DFT results

Crystal; System; Functional; Remark; Ta 4f7/2 binding energy shift relative to the substrate peak [eV]; ΔBE_initial(Ta 4f7/2) vs. substrate peak [eV]; Core-hole screening contribution to the Ta 4f7/2 BE shift relative to the substrate signal [eV]
clean, distorted cubic TaN(100) surface; "surface Ta atom (bonded to 5 N, and to F of the adsorbate; 0.5 Å below the adsorbate-free surface's top heavy atom; one of 4 alike) beside reacted SF4 (split into S (on Ta) and 4 × F (on Ta)), adsorbate coverage of 0.65 per nm²"; r2SCAN ΔSCF on r2SCAN+rVV10 geometries; "its lab check passed, but had no case like this; the thin slab distorts; the surface is metastable, as it has a lower form; the slab is probably too thin, so it may be 0.4 eV off; other products may be lower"; 0.41; 0.30; 0.11